Calculated properties

With r²SCAN, we obtain for ZrTi₂Te [I4̄] a formation energy of -0.44 eV/atom.

Calculations on Sc₃RhZn₂ [Cmmm] with r²SCAN yield a volume of 17.8 Å³/atom.

Calculations on the (001) surface plane of Sr₃Al₂O₆ [I4/mmm] with r²SCAN yield a semilocal electron affinity of 0.98 eV and a semilocal ionisation energy of 3.65 eV.

Calculations on Sc₆GeS₃ [P2₁/m] with r²SCAN yield a surface energy of the lowest termination of the easiest face of 1.04 J/m².

Calculations on MoCd₇Sn₈Sb₈As₈ [P1] with r2SCAN+rVV10 yield a calculated band gap of 0.00 eV.

Calculations on KSrTa2O6 [P4/mmm] with a learned potential, on slabs that it relaxed and DFT didn't yield a mean surface energy of the equilibrium shape, from slabs that a learned potential relaxed and DFT didn't of 1.459 J/m², a share of the equilibrium shape on its main form of face, from slabs that a learned potential relaxed and DFT didn't of 38 %, a flatness of the equilibrium shape, from slabs that a learned potential relaxed and DFT didn't of 1, an elongation of the equilibrium shape, from slabs that a learned potential relaxed and DFT didn't of 1.06 and a sphericity of the equilibrium shape, from slabs that a learned potential relaxed and DFT didn't of 0.93.

Calculations on the (110) surface plane of Ir₂Pd [Immm] with r²SCAN yield a surface energy of 2.09 J/m2.

With r²SCAN, we obtain for the (100) surface plane of Cu₂MnTe₂ [F4̄3m] (remark: on (100), next to Mn) a barrier to splitting gaseous CH4 in r2SCAN of 1.859 eV and a transition-state energy for splitting CH4 in r2SCAN of 1.86 eV.

Calculations on Hf₄ZnIn₁₀Al [P4mm] with r2SCAN+rVV10 yield a density of 9.77 g/cm³, an energy above competing phases of 60 meV/atom, a cohesive energy of 3.86 eV/atom and a states at Fermi level of 0.24 per eV per atom.

Calculations on the (001) surface plane of BaPbBr₂F₂ [P4mm] with r²SCAN yield a surface energy of 0.15 J/m2.

Calculations on the (112̄0) surface plane of Ba₄HfO₆ [R3̄c] with r²SCAN yield an ionization energy of 3.59 eV.

Calculations on MgV₂O₆ [Pnma] with r²SCAN yield a shear modulus of 36 GPa and a Young's modulus of 98 GPa.

Calculations on V7O13 [P-1] with r2SCAN+U+rVV10 yield a calculated least direct gap of 0.17 eV.

With r2SCAN+rVV10, we obtain for Ag₁₆Sn₇RuTe₈S₁₆ [P1] a shear modulus of 13 GPa and a Young's modulus of 34 GPa.

With a search for surface states (r2SCAN), we obtain for Y₃WO₇ [C222₁] (remark: the crystal distorts in a learned potential) a calculated reach of empty surface states into the gap of 0.00 eV, a calculated reach of filled surface states into the gap of 0.17 eV and a calculated part of the gap that surface states fill of 0.17 eV.

With a search for surface states (r2SCAN+rVV10), we obtain for stannite-type Cu₂CdSnTe₄ (remark: a narrow gap among heavy atoms, without spin-orbit coupling) a calculated reach of empty surface states into the gap of 0.00 eV, a calculated reach of filled surface states into the gap of 0.00 eV and a calculated part of the gap that surface states fill of 0.00 eV.